First-principles data

1. non-crystalline In–Ga–Zn oxide with [In]:[Ga]:[Zn] = 1:3:2, Ga atom (bonded to 5 O at 1.83 to 2.34 Å), quenched, defect-free, sample ID 4: HSE06 on r2SCAN geometries (remark: such values missed their lab check; a learned potential made the glass) quadrupole interaction constant C_Q of the ⁷¹Ga nucleus 23.1 MHz